DFT results

Task: estimate the r²SCAN result for Pd₄AgP [C2/c].
Answer: absorption of a small sphere in water (400 to 700 nm) 20 μm²/μm³ and absorption of a small sphere in water (700 to 1350 nm) 6.5 μm²/μm³

Task: estimate the r²SCAN result for Hf5TiIn2 [I4/mmm].
Answer: absorption of a small sphere in water (400 to 700 nm) 14 μm²/μm³ and absorption of a small sphere in water (700 to 1350 nm) 4.8 μm²/μm³

Q: What does r²SCAN give for LaRuGa6 [P4/mmm]?
A: The absorption of a small sphere in water (400 to 700 nm) is 15 μm²/μm³ and the absorption of a small sphere in water (700 to 1350 nm) is 5.7 μm²/μm³.

Q: What does r²SCAN give for Ca2Pd3PtGa4 [P-4m2]?
A: The absorption of a small sphere in water (400 to 700 nm) is 31 μm²/μm³ and the absorption of a small sphere in water (700 to 1350 nm) is 3.8 μm²/μm³.